Cd3SnS4 (cadmium tin sulfide) (P4/mmm), using the Pb3SnS4 cell parameters
functional: HISS
calculated band gap: 0.00 eV

CaCuPtSi2 (I-4m2), +1.2% biaxial strain in the (001) plane
functional: HSE06
density of states within about 0.2 eV of the Fermi level: 0.340 states/eV per atom
energy relative to the unstrained cell: 2.534 meV/atom
mean in-plane stress, positive in tension: 1.993 GPa

TiSnPtSe6 (titanium tin platinum selenide) (P3m1)
functional: rVV10
remark: without LO-TO splitting
highest zone-center phonon frequency: 250 cm⁻¹

SnHfSiGeO7 (P1), uniaxial [001] strain of -3.6%, laterally clamped
functional: r2SCAN
calculated band gap: 3.36 eV

Ag2SI4 (I4/m)
functional: MACE-MPA-0 (machine-learned potential)
remark: doubtful: it relaxed to a cell whose proportions differ from the given one's by over 8%
elastic constant C44: 5.51 GPa
Poisson's ratio (Hill average): 0.211
longitudinal speed of sound in a polycrystal: 1.662 km/s
transverse speed of sound in a polycrystal: 1.006 km/s
elastic Debye temperature: 97.98 K

BaSr2Sc4O9 (barium strontium scandium oxide) (R-3m)
functional: TM
volume: 14.2 Å³ per atom

NaAl2BiO6 (sodium aluminum bismuth oxide) (R3)
functional: r2SCAN
remark: doubtful
static dielectric constant: 11.7

Ba4CuAuO4Cl2 (C2/m)
functional: SevenNet-0 (machine-learned potential)
shear modulus (Hill average): 14.71 GPa
Young's modulus (Hill average): 39.99 GPa
highest zone-centre vibration of the computed cell: 607.3 cm⁻¹
energy of mixing from Ba2AuO2Cl and Ba2CuO2Cl in the R-3m structure: -1.255 meV/atom
Poisson's ratio (Hill average): 0.359
longitudinal speed of sound in a polycrystal: 3.664 km/s

intermetallic ScIn2Al (I-4m2)
functional: SevenNet-0 (machine-learned potential)
remark: without LO-TO splitting
highest zone-center phonon frequency: 182 cm⁻¹

YPt5Te (yttrium platinum telluride) (P4/mmm)
functional: WC
volume: 18.4 Å³ per atom

defect chalcopyrite CdAl2Se4 (I-4)
functional: PET-OMat-S (machine-learned potential)
remark: without LO-TO splitting
highest zone-center phonon frequency: 356 cm⁻¹

GaAl2As3 (P3m1), +2% biaxial strain in the (10-10) plane
functional: PET-MAD-S 1.6 (machine-learned potential)
volume: 23.5 Å³ per atom

SrNiRuGe2 (strontium nickel ruthenium germanide) (F222)
functional: vdW-DF3-opt2
volume: 18.3 Å³ per atom

Cu3BiS4 (copper bismuth sulfide) (I-42m)
functional: WC
volume: 20.1 Å³ per atom

Ba2Nb2O7 (barium niobium oxide) (C2/m)
functional: HSE06
formation energy: -2.96 eV per atom

La3Au3SbAs2H3 (R3)
functional: PBEsol
calculated band gap: 0.27 eV